First-principles data

[HSE06] Ge dangling bond (backed by three O) with added OH near the interface of nitrided GeO2 on Ge(001), 5.1 Å into the a-GeO₂ from interface 1 (remark: one site in one model; the defect moves or rebonds away from this site; the site was built around H, so may be tight; a lower structure may be missing; not checked against measurements): binding energy (positive if bound) relative to a free OH radical (Fermi level at the VBM of Ge) = 4.06 eV, binding energy (positive if bound) relative to a free OH radical (Fermi level at mid-gap of Ge) = 4.39 eV
[HSE06] As dangling bond (backed by two Ga and one As) with added OH near the interface of Al2O3 on As-terminated GaAs(001), 1.2 Å into GaAs from its As-terminated (001) underside, which forms interface 2 with Al₂O₃ (remark: one site in one model; the site was built around H, so may be tight; a lower structure may be missing; the passivant also bonds to other atoms; a nearby site is lower; a lower state of another sort isn't counted; not checked against measurements): binding energy (positive if bound) relative to a free OH radical (charge -1 before and after) = 2.07 eV